hexagonal TaNbCN [P-6m2], biaxially strained by +2% in the (0001) plane by PET-MAD-S 1.6 (machine-learned potential) => V/N 11.6 Å³ per atom